Simulation summary

Crystal  Space group  Case  Functional  Remark  Result
PdRuCr5Nb  Pmm2, orthorhombic  -  RPA@r2SCAN  doubtful: it includes the strain energy of another functional's geometry  enthalpy of formation 0.10 eV/atom
Al2MnWO8  Cmmm  (100) surface, 9.3 Å film  AM05  doubtful: it includes the strain energy of another functional's geometry  E_surf 2.25 J/m^2
VNbSi (001)  Pnma, orthorhombic  slab thickness = 15.7 Å  HSEsol  doubtful: it includes the strain energy of another functional's geometry  E_surf 3.27 J/m^2
ordered Hf0.5Ti2.5N2  P-1, triclinic  neutral N-site vacancy (next to 1 Hf and 5 Ti), 30-atom host supercell  DFT (PBEsol)  -  electronic density of states near the Fermi level (within about 0.4 eV) 0.628 states/eV per atom
MgBaAsH  P4/nmm, tetragonal  -  BEEF-vdW  without LO-TO splitting  ω_max(Γ) 792 cm⁻¹
ZnCa3 (100)  Pnma, orthorhombic  slab thickness = 3.9 Å  PET-MAD-S 1.6 (machine-learned potential)  -  E_surf 0.61 J/m^2
CdSrRaSb2 (110)  Cmc2_1, orthorhombic  slab thickness = 9.4 Å  SCAN+rVV10  doubtful: it includes the strain energy of another functional's geometry  E_surf 0.78 J/m^2
Cu4NiCo7  P3m1, trigonal  -  r2SCAN+rVV10  -  enthalpy of formation 0.05 eV/atom
In2BaTe4  I422, tetragonal  neutral antisite Te on the In sublattice, 28-atom host supercell  DFT (r2SCAN)  -  theoretical electronic gap between occupied and empty levels 0.189 eV
ordered In0.8Ga0.2P (100)  I-4, tetragonal  slab thickness = 13.7 Å  DFT (r2SCAN)  -  valence band maximum below the vacuum level 4.76 eV
InKTe2  I-42d, tetragonal  -  DFT (r2SCAN)  -  theoretical band-gap energy 1.63 eV
Rh2MoZr3  P-3m1, trigonal  Pd incorporated on the Rh sublattice (site 1 of 3), 1/12 substitution  DFT (PBEsol)  -  electronic density of states near the Fermi level (within about 0.4 eV) 0.603 states/eV per atom